Simulation summary

Q: What does DFT-PBEsol give for Sr₄Te₃S (Pm3̄m)?
A: The B0 is 38 GPa.

Task: estimate the PET-MAD-S 1.6 (machine-learned potential) result for In₂GaAl₂As₅ (Cm).
Answer: B0 62 GPa

Task: estimate the DFT-PBE result for face-centered cubic palladium.
Answer: B0 169 GPa
As measured, Pd (Fm-3m) has a bulk modulus of 189 GPa (fcc, 293 K, adiabatic).

Q: What does DFT-r2SCAN give for Sn₃SiGe₄ (P4̄3m)?
A: The B0 is 60 GPa.

Task: estimate the rigid-ion Morse (force field) result for SnGeO₄ (Cmmm).
Answer: B0 247 GPa

Task: estimate the PET-OMat-S (machine-learned potential) result for TaNbVC2N (Pm).
Answer: B0 254 GPa

Task: estimate the DFT-r2SCAN result for LaSnPb₂ (P4/mmm).
Answer: B0 54 GPa

Task: estimate the MACE-MPA-0 (machine-learned potential) result for Ru₄GeSi (Pmn2₁).
Answer: B0 290 GPa